compound  symmetry  case  theory  surface energy [J/m²]
CeCoGe₃(100)  I4mm  slab thickness = 10.6 Å  PBEsol  1.25
USeTe(110)  Pnma  slab thickness = 7.3 Å  PBEsol  0.79
SrCaGe  P-62m  (10-10) surface, 20.8 Å film  r²SCAN  0.72
PdIn₄(101)  P4/nbm  slab thickness = 6.4 Å  PBEsol  0.72